Tl2Nb6VCl18 [R-3] | r2SCAN+U | net spin moment 0.11 μB per atom
LaAg3Si2 (lanthanum silver silicide) [C2/m] | r2SCAN meta-GGA | 3p orbital population per Si atom (occupied states) 3.2 | occupied Si 3p band centre relative to EF -2.81 eV
SmPN3 [C2/c] | r2SCAN meta-GGA | average electron effective mass 1.10 m_e
Y2Co3Al14 intermetallic [P63/mmc] | r2SCAN meta-GGA | B0 117 GPa
C16H18BrNO2 [P21] | r2SCAN+rVV10 shifted to the HSE06 gap | refractive index n (λ → ∞) 1.74 | electronic dielectric constant 3.02 | optical constant n at 589 nm 1.77 | static electronic birefringence 0.229 | optical anisotropy Δn (589 nm) 0.253 | νd 28
Fe2CoSn3 [Cmmm] | r2SCAN meta-GGA | optical reflectivity R at 450 nm 49 % | optical reflectivity R at 550 nm 52 % | optical reflectivity R at 633 nm 56 % | optical reflectivity R at 650 nm 58 %
La5CuZn4 intermetallic [P4/mmm] | r2SCAN meta-GGA | N(EF) 0.94 per eV per atom
Tb2NiMnO6 [P21/c] | HSE06 hybrid DFT (remark: 4f levels left out) | calculated smallest valence-to-conduction band separation at the same k-point 3.35 eV